Calculated properties

BiMn(BO₃)₂ [P1̄, #2]
functional: HSE06
clamped-ion dielectric permittivity ε(∞): 4.42
refractive index n: 2.10
birefringence Δn: 0.231
reflectance R (hν < E_g): 0.126
electronic polarizability: 13.8 Å³ per formula unit

Sr₆MgRu₂O₁₂ [C2/m, #12]
functional: r2SCAN
remark: without LO-TO splitting
highest phonon wavenumber at q = 0 (without LO–TO splitting): 802 cm-1

Nb₂Co₂GaSb [I4̄2d, #122]
functional: r2SCAN
root mean square atomic displacement (Nb, ∥ c, 298 K): 0.058 Å
u_rms of Nb perpendicular to c at 298 K: 0.058 Å
root mean square atomic displacement (Co, ∥ c, 298 K): 0.060 Å
u_rms of Co perpendicular to c at 298 K: 0.059 Å
root mean square atomic displacement (Ga, ∥ c, 298 K): 0.064 Å
u_rms of Ga perpendicular to c at 298 K: 0.068 Å

KCrS2 [R-3m]
functional: r2SCAN and HSE06
highest polar longitudinal optical phonon frequency: 356 cm-1